DFT results

amorphous InGaZnO4, O atom (bonded to 2 Ga and 1 Zn; 3.46 Å from the defect) at an O vacancy (charge 0; the missing O was bonded to 1 Ga and 2 Zn; nearest metals Zn at 1.6 Å, Ga at 1.7 Å, Zn at 1.8 Å, Zn at 2.7 Å and Zn at 3.3 Å); HSE06 on r2SCAN geometries (remark: such values missed their lab check; a learned potential made the glass); NQCC C_Q for ¹⁷O: 4.82 MHz